According to harmonic transition-state theory on RPBE//rev-vdW-DF2, the reaction TiCpCl2* + AlH(CH3)2Cl* → Ti(CH3)CpCl2* + AlH(CH3)Cl* on Al-terminated γ-TiAl(110) (remark: may include the slab's own magnetism; a bond is so stretched that an adsorbate may be little more than its pieces; the barrier may be far too high, as the path may not begin at the reactant's lowest pose; only an estimate, as no saddle converged; further bonds break past the saddle) has a log10(kf/s⁻¹) at 200 °C, per site at unit coverages of -6.0, a log10(kf/s⁻¹) at 300 °C, per site at unit coverages of -2.9 and a log10(kf/s⁻¹) at 400 °C, per site at unit coverages of -0.7.
According to harmonic transition-state theory on r²SCAN+rVV10//rev-vdW-DF2, the reaction Ru(dmbd)(CO)2* → Ru(CO)2* + dmbd* on Ru(10-15) (dmbd: 2,3-dimethylbutadiene) (remark: the same calculation in rev-vdW-DF2 missed its lab check on barriers) has a base-10 logarithm of the per-site reverse rate constant in s⁻¹ at 300 °C and unit coverages of 6.7.
According to ωB97M-V//r²SCAN+rVV10, H2 adsorbed on a full inhibitor layer of HCOOH (bound by HCOOH + OH* → CHO2* + H2O; 1.4 per nm²) on methylated a-SiO₂ (SiOCH model) with 2.8 Si-CH₃ and 1.4 OH per nm² (1.45 nm² cell) (remark: r2SCAN+rVV10 missed its lab check on layers' densities and losses; one patch of a glass that a learned potential made; the slab may have a lower form) has a molecular E_ads, negative for exothermic adsorption of -0.10 eV.
At the LAK on r²SCAN geometries level, an In atom (bonded to 5 O; 3.64 Å from the defect) at interstitial H (charge -1; as a hydroxyl; nearest metals In at 2.5 Å, Ga at 2.6 Å, Ga at 2.7 Å, In at 2.8 Å and Ga at 2.9 Å) in amorphous InGaZnO₄ (remark: such values missed their lab check, which had only other elements; a learned potential made the glass; metals trap two of the electrons, and in HSE06 such forms are almost never as stable as charge +1) shows a nuclear quadrupole interaction constant C_Q(¹¹⁵In) of 126 MHz.
At the r²SCAN+rVV10 level, polar orthorhombic (Pca21) HfO2 with Si on 6.25% of the cation sites (clamped to the polar phase's (111) plane at 0% biaxial strain, in its own lowest orientation, one quasi-random Hf30Si2O64 cell) shows a volume/cation of 32.94 Å3 and an in-plane film stress, averaged over the two in-plane directions (tensile > 0) of -0.4 GPa.
According to r²SCAN+rVV10//rev-vdW-DF2, SiHCl on the Ni/Si-terminated (111) surface of NiSi (remark: the same calculation in rev-vdW-DF2 missed its lab check) has a formation energy referenced to gas-phase SiH₄, HCl and H₂ of -1.75 eV.
According to r²SCAN+rVV10, Br-covered Cu(111) at a coverage of 13.7 Br atoms/nm², starting from the clean surface (0.66 nm² cell) (remark: a rebuilt layer, which a real surface needn't reach; from a provisional projection) has a mean ICOHP per Br–Cu bond, added Br with 2 Cu neighbours of -1.92 eV and a mean BO(Br–Cu) by ICOBI, added Br bonded to 2 Cu of 0.32.
According to r²SCAN+rVV10, the reaction [C4H7O]* + MoCl5 → Cl* + [C4H7O]MoCl4* at a full inhibitor layer of butanal (bound by butanal → C4H7O* + ½ H2; 5.6 per nm²) on clean TiN(100) surface (1.78 nm² cell) (remark: not checked against measurements; other bonds change too) has a final-state energy with products adsorbed, relative to reactants at infinite separation of -2.57 eV.
At the rev-vdW-DF2 level, loss of one Cl atom from adsorbed Nb(CH₃)₃Cl to the surface, forming Nb(CH₃)₃* and Cl*, on Si-terminated NbSi₂(101̄2) (remark: this method missed its lab check; the barrier may be far too high, as the path may not begin at the reactant's lowest pose) shows an activation barrier relative to the adsorbed reactant of 0.39 eV.
At the HSE06 on r²SCAN+rVV10 geometries level, wurtzite AlN alloyed with Y at 8.33% of the cation sites ((0001) film at -1% biaxial strain, one quasi-random Al44Y4N48 cell) (remark: this method missed its lab check) shows a theoretical band gap (counting any defect levels) of 5.03 eV.
At the r²SCAN-D4//ωB97X-D3(BJ) level, the gas-phase dissociative electron attachment e⁻ + SiCl3(NHMe) → SiCl3 + NHMe⁻ (remark: not checked against measurements) shows a thermodynamic threshold energy at 0 K of 3.83 eV.
According to DFT-r2SCAN, Al replacing Hf complexed with Si replacing Hf (Al_Hf–Si_Hf) in monoclinic HfO₂ [#14] (charge -1, C1 symmetry, local vibrational mode: the 3rd highest of 3) (remark: may lie within the host's longitudinal optical band) has a fractional contribution of the defect's silicon atom to the kinetic energy of the mode of 0.24, a squared amplitude of the normalised mass-weighted eigenvector on one O atom at a distance of 1.65 Å from the defect Si of 0.23, a kinetic energy distribution (KED) fraction for the more strongly contributing of 2 O atoms located 1.66 Å from the defect Si of 0.21, a KE(O)/KE(mode) for O at 1.66 Å from defect Si (lower ratio of 2 such atoms) of 0.20 and a squared amplitude of the normalised mass-weighted eigenvector on one O atom at a distance of 1.67 Å from the defect Si of 0.03.